Simulation summary

formula & symmetry & method & result & experimental value \\
\hline
O$_{3}$PbTi & P2$_{1}$/c, monoclinic & HSE06 & calculated smallest valence-to-conduction band separation at the same k-point 3.23 eV; calculated band gap with SOC 2.89 eV; calculated minimum direct band gap with spin-orbit coupling 2.97 eV & - \\
C10H10N2NaO4ReS2 & P-1 & HSE06 & calculated smallest valence-to-conduction band separation at the same k-point 3.70 eV; calculated band gap with SOC 3.58 eV; calculated minimum direct band gap with spin-orbit coupling 3.61 eV & - \\
In$_{5}$La$_{3}$S$_{12}$ & Ia$\bar{3}$d, cubic & r2SCAN+rVV10 & calculated smallest valence-to-conduction band separation at the same k-point 1.99 eV & - \\
C20H16Cu2N4O21V8 & P-1 & HSE06 & calculated smallest valence-to-conduction band separation at the same k-point 2.02 eV & - \\
O$_{7}$Ti$_{4}$ & P1, triclinic & HSE06 & calculated smallest valence-to-conduction band separation at the same k-point 1.25 eV & - \\
RbCaVF6 & Imma & HSE06 & calculated smallest valence-to-conduction band separation at the same k-point 3.63 eV & - \\
MnO$_{16}$P$_{4}$V$_{3}$ & Pm, monoclinic & HSE06 & calculated smallest valence-to-conduction band separation at the same k-point 1.08 eV & - \\
ClCsORb$_{2}$ & Amm2, orthorhombic & r2SCAN+rVV10 & calculated smallest valence-to-conduction band separation at the same k-point 0.92 eV & - \\
Co$_{2}$CuF$_{6}$ & P4$_{2}$/mnm, tetragonal & HSE06 & calculated smallest valence-to-conduction band separation at the same k-point 3.14 eV & - \\
C$_{22}$H$_{22}$Cl$_{2}$CuN$_{2}$O$_{8}$S$_{2}$ & P$\bar{1}$, triclinic & r2SCAN+rVV10 & calculated smallest valence-to-conduction band separation at the same k-point 1.60 eV & - \\
K2ZnSbH & P21/m & HSE06 & calculated smallest valence-to-conduction band separation at the same k-point 2.41 eV; calculated band gap with SOC 2.31 eV; calculated minimum direct band gap with spin-orbit coupling 2.36 eV & - \\
SrGa2O4 & P21/c & HSE06 & calculated smallest valence-to-conduction band separation at the same k-point 4.53 eV; calculated band gap with SOC 4.53 eV & SrGa2O4 (phase not stated): optical gap 4.7 eV (optical absorption) \\
C$_{8}$H$_{9}$N$_{3}$O$_{3}$ & P2$_{1}$, monoclinic & HSE06 & calculated smallest valence-to-conduction band separation at the same k-point 2.65 eV; calculated band gap with SOC 2.65 eV & - \\
CsI$_{5}$ & Cmcm, orthorhombic & r2SCAN+rVV10 & calculated smallest valence-to-conduction band separation at the same k-point 1.37 eV; calculated band gap with SOC 1.11 eV & - \\
C$_{12}$H$_{10}$N$_{6}$ & P$\bar{1}$, triclinic & HSE06 & calculated smallest valence-to-conduction band separation at the same k-point 2.92 eV; calculated band gap with SOC 2.82 eV & - \\
O$_{3}$Y$_{2}$ & P2$_{1}$/m, monoclinic & HSE06 & calculated smallest valence-to-conduction band separation at the same k-point 5.22 eV; calculated band gap with SOC 5.22 eV & O3Y2 (Ia-3): band gap 5.5 eV, band gap 5.6 eV (approximate value) \\